Relaxed structures from a DFT study of a neutral C atom on As's site in clean InAs(001)-β2(2×4)

They can include metastable forms and reference structures, such as a clean host or a free molecule. Learned potentials proposed many of the starting structures, and made any amorphous part.

A slab (As87CH24In76, net moment 1 μB), relaxed in r2SCAN+rVV10 with the first 56 atoms held:
188
Lattice="17.2042 0 0 0 17.2042 0 0 0 27.5" pbc="T T F"
H 0.987 0 6
H 3.314 0 6
H 7.615 0 6
H 9.589 0 6
H 11.916 0 6
H 16.217 0 6
H 3.314 4.301 6
H 5.288 4.301 6
H 7.615 4.301 6
H 11.916 4.301 6
H 13.89 4.301 6
H 16.217 4.301 6
H 0.987 8.602 6
H 3.314 8.602 6
H 7.615 8.602 6
H 9.589 8.602 6
H 11.916 8.602 6
H 16.217 8.602 6
H 3.314 12.903 6
H 5.288 12.903 6
H 7.615 12.903 6
H 11.916 12.903 6
H 13.89 12.903 6
H 16.217 12.903 6
As 2.15 0 6.994
As 6.452 0 6.994
As 10.753 0 6.994
As 15.054 0 6.994
As 2.15 4.301 6.994
As 6.452 4.301 6.994
As 10.753 4.301 6.994
As 15.054 4.301 6.994
As 2.15 8.602 6.994
As 6.452 8.602 6.994
As 10.753 8.602 6.994
As 15.054 8.602 6.994
As 2.15 12.903 6.994
As 6.452 12.903 6.994
As 10.753 12.903 6.994
As 15.054 12.903 6.994
In 2.15 2.15 8.514
In 6.452 2.15 8.514
In 10.753 2.15 8.514
In 15.054 2.15 8.514
In 2.15 6.452 8.514
In 6.452 6.452 8.514
In 10.753 6.452 8.514
In 15.054 6.452 8.514
In 2.15 10.753 8.514
In 6.452 10.753 8.514
In 10.753 10.753 8.514
In 15.054 10.753 8.514
In 2.15 15.054 8.514
In 6.452 15.054 8.514
In 10.753 15.054 8.514
In 15.054 15.054 8.514
As 4.316 2.106 10.037
As 12.925 2.104 10.031
As 0.019 2.17 10.029
As 8.629 2.177 10.038
As 8.62 6.429 10.011
As 0.009 6.514 10.034
As 4.323 6.501 10.01
As 12.939 6.575 10.039
As 0.008 10.693 10.049
As 4.315 10.71 10.036
As 8.63 10.776 10.037
As 0.019 15.033 10.016
As 8.619 15.024 10.013
As 4.323 15.101 10.013
As 12.924 15.101 10.019
As 12.94 10.634 10.055
In 12.983 4.343 11.437
In 12.984 12.876 11.442
In 0.062 4.343 11.513
In 4.33 4.32 11.485
In 8.717 8.586 11.533
In 0.061 12.874 11.517
In 4.327 12.92 11.49
In 0.038 17.196 11.542
In 8.668 17.186 11.525
In 8.73 4.321 11.567
In 4.354 8.589 11.607
In 8.732 12.915 11.571
In 4.403 17.189 11.604
In 13.026 17.197 11.612
In 16.941 8.592 11.742
In 13.319 8.593 11.775
As 6.508 4.303 12.971
As 2.205 4.375 13.022
As 10.888 4.369 13.03
As 15.105 4.443 12.986
As 2.12 8.563 13.028
As 10.916 8.56 13.02
C 15.14 8.587 13.05
As 15.106 12.82 12.995
As 2.202 12.932 13.029
As 6.508 12.898 12.972
As 10.89 12.931 13.037
As 6.554 -0.002 13.097
As 6.551 8.601 13.067
As 2.208 17.158 13.064
As 10.818 17.156 13.064
As 15.152 17.179 13.14
In 15.128 6.764 14.349
In 15.126 10.457 14.267
In 2.258 2.19 14.456
In 6.522 2.2 14.547
In 10.781 2.184 14.459
In 15.122 2.277 14.485
In 6.524 6.416 14.534
In 2.242 10.747 14.488
In 10.803 10.74 14.485
In 6.523 10.785 14.54
In 6.524 15 14.542
In 15.124 14.928 14.591
In 2.12 15.018 14.649
In 2.116 6.466 14.655
In 10.931 6.467 14.652
In 10.922 15.018 14.652
As 0.118 2.234 15.923
As 12.924 2.215 15.924
As 0.045 10.787 15.858
As 13 10.767 15.859
As 4.364 2.231 16.031
As 8.678 2.241 16.034
As 4.362 6.383 16.038
As 8.687 6.374 16.037
As 4.368 10.822 16.032
As 8.679 10.831 16.031
As 4.36 14.972 16.043
As 8.684 14.963 16.047
As 13.13 6.469 16.141
As 17.123 6.467 16.143
As 13.061 15.015 16.24
As 17.188 15.012 16.24
In 4.329 0.003 17.402
In 8.713 0.002 17.392
In 4.333 8.604 17.419
In 8.712 8.604 17.406
In 13.281 0.16 17.508
In 16.972 0.168 17.495
In 13.269 8.752 17.505
In 16.985 8.761 17.493
In 13.19 4.214 17.62
In 17.061 4.22 17.632
In 13.201 12.714 17.637
In 17.05 12.721 17.649
In 4.429 4.309 17.682
In 8.62 4.311 17.691
In 4.43 12.893 17.687
In 8.619 12.892 17.697
As 2.081 0.013 18.833
As 6.523 0.007 18.803
As 10.959 0.014 18.829
As 2.087 8.618 18.849
As 6.525 8.609 18.822
As 10.954 8.619 18.845
As 15.13 0.929 19.241
As 2.195 4.308 19.178
As 10.857 4.309 19.181
As 2.195 12.876 19.182
As 10.856 12.877 19.186
As 15.122 3.423 19.276
As 15.13 9.464 19.252
As 15.122 11.958 19.316
As 6.521 4.299 19.356
As 6.522 12.892 19.362
In 2.861 2.007 20.319
In 10.184 2.008 20.318
In 2.862 6.607 20.317
In 10.185 6.608 20.316
In 2.877 10.597 20.347
In 10.17 10.597 20.347
In 2.851 15.196 20.293
In 10.194 15.197 20.292
In 6.522 1.889 20.641
In 6.524 6.709 20.643
In 6.523 15.312 20.625
In 6.523 10.487 20.664
As 4.426 1.234 22.229
As 8.618 1.234 22.228
As 4.429 7.348 22.238
As 8.618 7.347 22.239
As 4.421 15.955 22.21
As 8.625 15.956 22.21
As 4.435 9.83 22.261
As 8.611 9.829 22.262

A slab (As87CH24In76, net moment 1 μB), relaxed in r2SCAN+rVV10 with the first 56 atoms held:
188
Lattice="17.2042 0 0 0 17.2042 0 0 0 27.5" pbc="T T F"
H 0.987 0 6
H 3.314 0 6
H 7.615 0 6
H 9.589 0 6
H 11.916 0 6
H 16.217 0 6
H 3.314 4.301 6
H 5.288 4.301 6
H 7.615 4.301 6
H 11.916 4.301 6
H 13.89 4.301 6
H 16.217 4.301 6
H 0.987 8.602 6
H 3.314 8.602 6
H 7.615 8.602 6
H 9.589 8.602 6
H 11.916 8.602 6
H 16.217 8.602 6
H 3.314 12.903 6
H 5.288 12.903 6
H 7.615 12.903 6
H 11.916 12.903 6
H 13.89 12.903 6
H 16.217 12.903 6
As 2.15 0 6.994
As 6.452 0 6.994
As 10.753 0 6.994
As 15.054 0 6.994
As 2.15 4.301 6.994
As 6.452 4.301 6.994
As 10.753 4.301 6.994
As 15.054 4.301 6.994
As 2.15 8.602 6.994
As 6.452 8.602 6.994
As 10.753 8.602 6.994
As 15.054 8.602 6.994
As 2.15 12.903 6.994
As 6.452 12.903 6.994
As 10.753 12.903 6.994
As 15.054 12.903 6.994
In 2.15 2.15 8.514
In 6.452 2.15 8.514
In 10.753 2.15 8.514
In 15.054 2.15 8.514
In 2.15 6.452 8.514
In 6.452 6.452 8.514
In 10.753 6.452 8.514
In 15.054 6.452 8.514
In 2.15 10.753 8.514
In 6.452 10.753 8.514
In 10.753 10.753 8.514
In 15.054 10.753 8.514
In 2.15 15.054 8.514
In 6.452 15.054 8.514
In 10.753 15.054 8.514
In 15.054 15.054 8.514
As 4.315 2.103 10.035
As 8.631 2.172 10.037
As 0.007 6.375 10.038
As 8.62 6.425 10.011
As 12.941 6.422 10.047
As 4.323 6.501 10.01
As 4.316 10.704 10.037
As 12.924 10.695 10.029
As 0.02 10.761 10.027
As 8.629 10.776 10.037
As 8.619 15.03 10.012
As 0.02 15.05 10.014
As 4.323 15.107 10.012
As 12.923 15.12 10.015
As 0.006 2.23 10.054
As 12.942 2.186 10.062
In 0.017 0.029 11.52
In 4.282 4.317 11.483
In 0.018 8.563 11.517
In 8.675 8.583 11.531
In 0.091 12.912 11.538
In 4.338 12.921 11.478
In 12.96 12.914 11.459
In 8.678 17.187 11.535
In 13.038 0.035 11.583
In 8.777 4.316 11.564
In 4.392 8.584 11.609
In 13.037 8.558 11.579
In 8.724 12.919 11.564
In 4.39 17.191 11.613
In 13.298 4.314 11.691
In 16.958 4.312 11.736
As 6.509 4.298 12.938
As 2.113 4.347 12.981
As 10.966 4.344 13.002
C 15.117 4.322 12.971
As 6.508 12.899 12.974
As 15.107 12.934 12.98
As 2.225 12.955 13.037
As 10.873 12.952 13.044
As 6.552 0.001 13.091
As 15.147 0.072 13.132
As 2.192 8.538 13.053
As 10.832 8.535 13.054
As 15.147 8.483 13.126
As 6.552 8.594 13.091
As 2.189 17.177 13.06
As 10.835 17.176 13.061
In 15.117 2.517 14.272
In 15.119 6.071 14.357
In 2.236 2.204 14.476
In 6.518 2.208 14.533
In 10.795 2.198 14.484
In 6.52 6.387 14.528
In 2.256 10.758 14.459
In 6.52 10.79 14.547
In 10.783 10.753 14.461
In 15.118 10.765 14.484
In 6.521 15.007 14.539
In 2.111 6.394 14.647
In 15.121 15.039 14.59
In 10.924 6.395 14.655
In 2.119 15.049 14.652
In 10.923 15.048 14.654
As 12.991 2.24 15.865
As 0.046 2.258 15.862
As 0.114 10.812 15.923
As 12.923 10.793 15.928
As 4.362 2.231 16.022
As 8.671 2.239 16.028
As 4.358 6.363 16.031
As 8.679 6.355 16.038
As 4.362 10.818 16.031
As 8.677 10.828 16.032
As 4.36 14.979 16.042
As 8.683 14.969 16.044
As 13.124 6.371 16.145
As 17.121 6.37 16.142
As 13.061 15.025 16.243
As 17.185 15.023 16.24
In 4.327 0.009 17.404
In 8.709 0.007 17.395
In 4.326 8.589 17.404
In 8.711 8.59 17.394
In 16.952 8.705 17.439
In 13.301 0.189 17.467
In 16.947 0.195 17.454
In 13.296 8.696 17.454
In 13.165 4.158 17.663
In 17.08 4.165 17.671
In 4.427 4.296 17.685
In 8.614 4.296 17.698
In 13.168 12.745 17.685
In 17.077 12.751 17.692
In 4.426 12.896 17.678
In 8.617 12.896 17.689
As 2.065 0.029 18.815
As 6.52 0.009 18.807
As 10.969 0.031 18.813
As 2.062 8.587 18.814
As 6.521 8.596 18.805
As 10.972 8.588 18.813
As 15.128 0.905 19.241
As 2.205 4.284 19.197
As 10.84 4.285 19.202
As 15.129 9.443 19.215
As 2.205 12.886 19.191
As 10.84 12.886 19.197
As 15.121 3.391 19.306
As 15.121 11.936 19.308
As 6.517 4.288 19.362
As 6.518 12.89 19.351
In 2.869 1.989 20.334
In 10.169 1.989 20.334
In 2.857 6.599 20.305
In 10.181 6.6 20.306
In 2.853 10.573 20.312
In 10.184 10.574 20.313
In 2.844 15.218 20.282
In 10.195 15.22 20.284
In 6.519 6.701 20.633
In 6.518 10.481 20.64
In 6.519 15.305 20.621
In 6.519 1.882 20.654
As 4.428 1.22 22.245
As 8.609 1.22 22.246
As 4.423 7.345 22.224
As 8.615 7.345 22.225
As 4.421 9.826 22.227
As 8.615 9.826 22.227
As 4.416 15.943 22.207
As 8.621 15.944 22.207

A slab (As87CH24In76, net moment 1 μB), relaxed in r2SCAN+rVV10 with the first 56 atoms held:
188
Lattice="17.2042 0 0 0 17.2042 0 0 0 30" pbc="T T F"
H 0.987 0 6
H 3.314 0 6
H 7.615 0 6
H 9.589 0 6
H 11.916 0 6
H 16.217 0 6
H 3.314 4.301 6
H 5.288 4.301 6
H 7.615 4.301 6
H 11.916 4.301 6
H 13.89 4.301 6
H 16.217 4.301 6
H 0.987 8.602 6
H 3.314 8.602 6
H 7.615 8.602 6
H 9.589 8.602 6
H 11.916 8.602 6
H 16.217 8.602 6
H 3.314 12.903 6
H 5.288 12.903 6
H 7.615 12.903 6
H 11.916 12.903 6
H 13.89 12.903 6
H 16.217 12.903 6
As 2.15 0 6.994
As 6.452 0 6.994
As 10.753 0 6.994
As 15.054 0 6.994
As 2.15 4.301 6.994
As 6.452 4.301 6.994
As 10.753 4.301 6.994
As 15.054 4.301 6.994
As 2.15 8.602 6.994
As 6.452 8.602 6.994
As 10.753 8.602 6.994
As 15.054 8.602 6.994
As 2.15 12.903 6.994
As 6.452 12.903 6.994
As 10.753 12.903 6.994
As 15.054 12.903 6.994
In 2.15 2.15 8.514
In 6.452 2.15 8.514
In 10.753 2.15 8.514
In 15.054 2.15 8.514
In 2.15 6.452 8.514
In 6.452 6.452 8.514
In 10.753 6.452 8.514
In 15.054 6.452 8.514
In 2.15 10.753 8.514
In 6.452 10.753 8.514
In 10.753 10.753 8.514
In 15.054 10.753 8.514
In 2.15 15.054 8.514
In 6.452 15.054 8.514
In 10.753 15.054 8.514
In 15.054 15.054 8.514
As 4.318 2.1 10.049
As 12.926 2.096 10.044
As 0.022 2.166 10.042
As 0.022 6.425 10.028
As 8.622 6.419 10.026
As 4.325 6.502 10.025
As 12.924 6.509 10.029
As 4.317 10.705 10.049
As 12.927 10.699 10.044
As 0.022 10.775 10.043
As 0.022 15.034 10.028
As 8.622 15.022 10.026
As 4.325 15.107 10.024
As 12.925 15.112 10.029
As 8.632 2.176 10.051
As 8.632 10.78 10.051
In 4.353 4.316 11.494
In 12.97 4.309 11.481
In 0.056 8.592 11.548
In 8.678 8.583 11.539
In 4.352 12.922 11.495
In 12.971 12.913 11.482
In 8.679 17.185 11.541
In 0.118 4.301 11.565
In 8.742 4.314 11.584
In 4.418 8.586 11.623
In 13.035 8.596 11.634
In 0.118 12.913 11.565
In 8.742 12.918 11.585
In 0.059 17.195 11.558
In 4.421 17.188 11.627
In 13.036 17.197 11.636
As 6.523 4.293 13.001
As 15.124 4.326 13.005
As 6.523 12.902 13.001
As 15.125 12.936 13.006
As 2.245 4.341 13.072
As 10.888 4.346 13.081
As 2.218 8.555 13.091
As 6.568 8.597 13.126
As 10.829 8.552 13.096
As 2.245 12.96 13.072
As 10.889 12.951 13.08
As 2.224 17.158 13.101
As 6.571 17.198 13.132
As 10.83 17.154 13.099
As 15.17 8.575 13.158
As 15.168 17.177 13.165
In 2.283 2.168 14.526
In 10.802 2.165 14.521
In 2.269 10.776 14.504
In 10.803 10.768 14.518
In 6.54 2.193 14.585
In 15.138 2.215 14.564
In 6.537 6.396 14.572
In 6.535 10.797 14.578
In 15.143 10.818 14.554
In 6.545 14.998 14.583
In 2.138 6.424 14.687
In 10.93 6.43 14.704
In 15.141 6.38 14.652
In 2.151 15.035 14.706
In 10.932 15.032 14.708
In 15.138 14.985 14.664
As 0.141 2.224 16.001
As 12.937 2.207 16.008
As 0.14 10.82 15.998
As 12.945 10.814 15.992
As 4.394 2.224 16.098
As 8.692 2.228 16.091
As 4.373 6.359 16.079
As 8.691 6.36 16.097
As 4.376 10.835 16.069
As 8.688 10.838 16.079
As 4.389 14.972 16.104
As 8.699 14.953 16.111
As 0.009 6.412 16.296
As 13.073 6.416 16.294
As 0.01 15.016 16.302
As 13.068 15.016 16.311
In 4.32 8.6 17.419
In 8.714 8.607 17.444
In 4.36 17.201 17.471
In 8.726 17.197 17.457
In 13.29 0.149 17.589
In 17 0.156 17.574
In 13.297 8.755 17.568
In 16.998 8.753 17.573
In 4.464 4.303 17.749
In 4.457 12.892 17.747
In 13.178 4.163 17.765
In 17.113 4.164 17.77
In 8.631 4.293 17.753
In 13.169 12.75 17.773
In 17.108 12.761 17.765
In 8.644 12.881 17.768
As 6.497 8.588 18.816
As 2.115 0.008 18.912
As 10.963 0.005 18.912
As 2.112 8.598 18.914
As 10.976 8.623 18.857
As 6.547 17.202 18.886
As 15.15 0.884 19.324
As 2.25 4.288 19.279
As 10.842 4.287 19.297
As 15.146 9.479 19.319
As 2.241 12.885 19.272
As 10.845 12.856 19.316
As 15.144 3.381 19.386
As 6.551 4.303 19.441
As 15.144 11.976 19.386
As 6.547 12.877 19.435
In 10.16 6.624 20.325
In 2.905 1.986 20.413
In 10.175 1.979 20.42
In 2.922 6.603 20.387
In 2.893 10.584 20.406
In 2.888 15.203 20.385
In 10.201 15.196 20.387
In 10.192 10.536 20.47
In 6.545 1.884 20.719
In 6.555 6.735 20.708
In 6.513 10.44 20.685
In 6.544 15.299 20.704
C 8.516 7.514 21.396
As 8.561 9.269 22.122
As 4.463 1.222 22.326
As 8.62 1.215 22.334
As 4.481 7.355 22.322
As 4.453 9.838 22.327
As 4.455 15.945 22.305
As 8.632 15.939 22.308

A slab (As87CH24In76, net moment 1 μB), relaxed in r2SCAN+rVV10 with the first 56 atoms held:
188
Lattice="17.2042 0 0 0 17.2042 0 0 0 30" pbc="T T F"
H 0.987 0 6
H 3.314 0 6
H 7.615 0 6
H 9.589 0 6
H 11.916 0 6
H 16.217 0 6
H 3.314 4.301 6
H 5.288 4.301 6
H 7.615 4.301 6
H 11.916 4.301 6
H 13.89 4.301 6
H 16.217 4.301 6
H 0.987 8.602 6
H 3.314 8.602 6
H 7.615 8.602 6
H 9.589 8.602 6
H 11.916 8.602 6
H 16.217 8.602 6
H 3.314 12.903 6
H 5.288 12.903 6
H 7.615 12.903 6
H 11.916 12.903 6
H 13.89 12.903 6
H 16.217 12.903 6
As 2.15 0 6.994
As 6.452 0 6.994
As 10.753 0 6.994
As 15.054 0 6.994
As 2.15 4.301 6.994
As 6.452 4.301 6.994
As 10.753 4.301 6.994
As 15.054 4.301 6.994
As 2.15 8.602 6.994
As 6.452 8.602 6.994
As 10.753 8.602 6.994
As 15.054 8.602 6.994
As 2.15 12.903 6.994
As 6.452 12.903 6.994
As 10.753 12.903 6.994
As 15.054 12.903 6.994
In 2.15 2.15 8.514
In 6.452 2.15 8.514
In 10.753 2.15 8.514
In 15.054 2.15 8.514
In 2.15 6.452 8.514
In 6.452 6.452 8.514
In 10.753 6.452 8.514
In 15.054 6.452 8.514
In 2.15 10.753 8.514
In 6.452 10.753 8.514
In 10.753 10.753 8.514
In 15.054 10.753 8.514
In 2.15 15.054 8.514
In 6.452 15.054 8.514
In 10.753 15.054 8.514
In 15.054 15.054 8.514
As 4.318 2.1 10.049
As 12.927 2.096 10.044
As 0.022 2.165 10.042
As 0.022 6.424 10.028
As 8.622 6.418 10.026
As 4.325 6.502 10.025
As 12.924 6.509 10.029
As 4.318 10.705 10.049
As 12.927 10.7 10.044
As 0.022 10.775 10.043
As 0.022 15.033 10.028
As 8.622 15.022 10.026
As 4.325 15.107 10.025
As 12.924 15.112 10.029
As 8.632 2.176 10.051
As 8.632 10.779 10.051
In 4.352 4.315 11.494
In 12.971 4.309 11.481
In 0.056 8.592 11.548
In 8.678 8.583 11.539
In 4.353 12.922 11.495
In 12.97 12.913 11.482
In 8.678 17.185 11.541
In 0.118 4.3 11.565
In 8.742 4.314 11.584
In 4.418 8.587 11.623
In 13.035 8.596 11.634
In 0.118 12.913 11.565
In 8.742 12.918 11.584
In 0.059 17.193 11.558
In 4.42 17.189 11.627
In 13.036 17.198 11.636
As 6.523 4.292 13.001
As 15.125 4.326 13.006
As 6.524 12.901 13.002
As 15.125 12.937 13.006
As 2.245 4.341 13.072
As 10.889 4.345 13.08
As 2.218 8.555 13.091
As 6.568 8.598 13.126
As 10.829 8.553 13.096
As 10.888 12.95 13.081
As 2.245 12.96 13.072
As 2.224 17.155 13.101
As 6.571 17.202 13.132
As 10.829 17.156 13.099
As 15.17 8.574 13.158
As 15.168 17.176 13.165
In 2.281 2.166 14.523
In 10.799 2.165 14.525
In 2.268 10.776 14.503
In 10.798 10.767 14.521
In 6.544 2.196 14.589
In 15.136 2.214 14.563
In 6.536 6.396 14.571
In 6.536 10.797 14.579
In 15.141 10.818 14.553
In 6.541 15.001 14.579
In 2.138 6.425 14.687
In 10.935 6.429 14.701
In 15.143 6.381 14.653
In 2.152 15.032 14.709
In 10.934 15.032 14.705
In 15.14 14.984 14.664
As 0.139 2.221 15.998
As 12.936 2.205 16.009
As 0.138 10.824 15.994
As 12.943 10.809 15.993
As 4.392 2.22 16.093
As 8.693 2.241 16.099
As 4.373 6.357 16.08
As 8.694 6.356 16.09
As 4.376 10.833 16.068
As 8.686 10.834 16.087
As 4.391 14.969 16.109
As 8.697 14.965 16.103
As 0.011 6.414 16.298
As 13.076 6.411 16.294
As 0.012 15.013 16.305
As 13.068 15.015 16.309
In 4.321 8.597 17.418
In 8.715 8.592 17.445
In 8.726 0.003 17.457
In 4.36 17.201 17.471
In 13.29 0.147 17.589
In 17 0.155 17.574
In 13.297 8.749 17.568
In 16.998 8.759 17.572
In 4.457 4.298 17.747
In 4.465 12.886 17.749
In 13.17 4.158 17.772
In 17.108 4.161 17.765
In 8.645 4.31 17.768
In 13.176 12.748 17.765
In 17.113 12.758 17.77
In 8.631 12.896 17.754
As 6.497 8.617 18.816
As 2.115 0.008 18.912
As 6.547 0.004 18.886
As 10.962 0.011 18.912
As 2.113 8.619 18.912
As 10.978 8.594 18.858
As 15.15 0.882 19.324
As 2.241 4.284 19.272
As 10.846 4.314 19.315
As 15.145 9.478 19.318
As 2.25 12.881 19.278
As 10.843 12.883 19.298
As 15.143 3.378 19.386
As 6.547 4.3 19.435
As 15.144 11.974 19.386
As 6.55 12.873 19.442
In 2.902 1.987 20.414
In 10.187 1.995 20.415
In 2.877 6.605 20.379
In 10.203 6.652 20.447
In 2.934 10.587 20.413
In 10.146 10.565 20.35
In 2.89 15.203 20.384
In 10.189 15.212 20.392
In 6.544 1.886 20.724
In 6.509 6.743 20.666
In 6.55 10.447 20.729
In 6.544 15.3 20.699
C 8.509 9.663 21.417
As 8.559 7.898 22.111
As 4.461 1.222 22.328
As 8.627 1.229 22.329
As 4.444 7.33 22.306
As 4.482 9.812 22.344
As 4.456 15.945 22.304
As 8.625 15.953 22.313

A slab (As87CH24In76, net moment 1 μB), relaxed in r2SCAN+rVV10 with the first 56 atoms held:
188
Lattice="17.2042 0 0 0 17.2042 0 0 0 30" pbc="T T F"
H 0.987 0 6
H 3.314 0 6
H 7.615 0 6
H 9.589 0 6
H 11.916 0 6
H 16.217 0 6
H 3.314 4.301 6
H 5.288 4.301 6
H 7.615 4.301 6
H 11.916 4.301 6
H 13.89 4.301 6
H 16.217 4.301 6
H 0.987 8.602 6
H 3.314 8.602 6
H 7.615 8.602 6
H 9.589 8.602 6
H 11.916 8.602 6
H 16.217 8.602 6
H 3.314 12.903 6
H 5.288 12.903 6
H 7.615 12.903 6
H 11.916 12.903 6
H 13.89 12.903 6
H 16.217 12.903 6
As 2.15 0 6.994
As 6.452 0 6.994
As 10.753 0 6.994
As 15.054 0 6.994
As 2.15 4.301 6.994
As 6.452 4.301 6.994
As 10.753 4.301 6.994
As 15.054 4.301 6.994
As 2.15 8.602 6.994
As 6.452 8.602 6.994
As 10.753 8.602 6.994
As 15.054 8.602 6.994
As 2.15 12.903 6.994
As 6.452 12.903 6.994
As 10.753 12.903 6.994
As 15.054 12.903 6.994
In 2.15 2.15 8.514
In 6.452 2.15 8.514
In 10.753 2.15 8.514
In 15.054 2.15 8.514
In 2.15 6.452 8.514
In 6.452 6.452 8.514
In 10.753 6.452 8.514
In 15.054 6.452 8.514
In 2.15 10.753 8.514
In 6.452 10.753 8.514
In 10.753 10.753 8.514
In 15.054 10.753 8.514
In 2.15 15.054 8.514
In 6.452 15.054 8.514
In 10.753 15.054 8.514
In 15.054 15.054 8.514
As 4.316 2.11 10.046
As 12.924 2.109 10.043
As 0.024 2.179 10.043
As 8.632 2.179 10.046
As 0.023 6.431 10.025
As 8.621 6.424 10.02
As 4.324 6.505 10.02
As 12.923 6.512 10.025
As 4.316 10.703 10.044
As 12.925 10.697 10.04
As 0.022 10.767 10.039
As 8.631 10.774 10.045
As 0.024 15.021 10.027
As 8.622 15.02 10.02
As 4.323 15.1 10.02
As 12.922 15.102 10.027
In 4.34 4.326 11.5
In 12.952 4.323 11.496
In 8.663 8.583 11.545
In 4.339 12.915 11.497
In 12.951 12.902 11.492
In 0.052 17.194 11.54
In 8.675 17.185 11.531
In 0.124 4.318 11.58
In 8.737 4.321 11.583
In 0.058 8.592 11.558
In 4.419 8.587 11.626
In 13.024 8.596 11.637
In 0.124 12.897 11.577
In 8.737 12.912 11.582
In 4.408 17.19 11.612
In 13.03 17.199 11.62
As 6.517 4.297 12.989
As 15.118 4.335 12.998
As 6.517 12.903 12.986
As 15.118 12.933 12.993
As 2.251 4.379 13.099
As 10.868 4.378 13.099
As 2.222 8.553 13.093
As 6.561 8.6 13.13
As 10.816 8.551 13.092
As 15.162 8.573 13.149
As 2.251 12.917 13.097
As 10.868 12.915 13.097
As 2.211 17.155 13.076
As 6.561 17.202 13.103
As 10.827 17.154 13.076
As 15.163 17.177 13.14
In 2.269 2.167 14.499
In 10.794 2.166 14.498
In 15.133 2.212 14.54
In 15.132 10.816 14.543
In 6.531 2.19 14.563
In 6.532 6.388 14.577
In 2.309 10.732 14.566
In 10.751 10.731 14.567
In 6.531 10.815 14.581
In 6.532 15.007 14.556
In 15.134 14.988 14.641
In 15.134 6.385 14.654
In 2.179 6.468 14.749
In 10.884 6.467 14.749
In 2.139 15.031 14.682
In 10.926 15.029 14.682
As 0.13 2.22 15.973
As 12.933 2.199 15.974
As 0.129 10.824 15.979
As 12.934 10.805 15.98
As 4.38 2.213 16.057
As 8.684 2.225 16.056
As 4.421 6.44 16.144
As 8.643 6.431 16.145
As 4.424 10.757 16.132
As 8.638 10.766 16.133
As 4.376 14.981 16.068
As 8.689 14.97 16.068
As 0.002 6.415 16.291
As 13.062 6.418 16.291
As 0.001 15.015 16.278
As 13.064 15.018 16.278
In 4.35 17.202 17.446
In 8.718 17.202 17.431
In 16.992 0.154 17.548
In 13.282 0.147 17.562
In 13.257 8.754 17.579
In 17.019 8.761 17.567
In 13.167 4.148 17.736
In 17.106 4.155 17.748
In 4.458 4.297 17.693
In 8.611 4.297 17.703
In 4.727 8.602 17.664
In 8.339 8.601 17.657
In 13.169 12.757 17.738
In 17.102 12.763 17.749
In 4.457 12.895 17.694
In 8.612 12.893 17.704
As 2.211 8.618 18.767
As 10.854 8.617 18.764
As 2.105 0.012 18.882
As 6.537 0.001 18.856
As 10.957 0.01 18.879
C 6.536 8.602 18.889
As 2.239 4.279 19.224
As 10.835 4.277 19.225
As 2.238 12.894 19.226
As 10.835 12.893 19.229
As 15.141 0.879 19.298
As 15.141 9.48 19.304
As 15.133 3.372 19.358
As 6.532 4.327 19.372
As 15.133 11.976 19.365
As 6.532 12.85 19.372
In 2.829 6.623 20.308
In 10.242 6.621 20.306
In 2.851 10.576 20.345
In 10.217 10.574 20.345
In 2.872 15.202 20.348
In 10.195 15.2 20.349
In 2.888 1.994 20.38
In 10.179 1.992 20.379
In 6.52 6.907 20.351
In 6.519 10.275 20.372
In 6.534 1.906 20.681
In 6.533 15.279 20.661
As 4.509 7.357 22.125
As 8.551 7.36 22.114
As 8.54 9.803 22.147
As 4.518 9.809 22.154
As 4.454 1.223 22.284
As 8.614 1.223 22.285
As 4.446 15.947 22.26
As 8.621 15.946 22.261
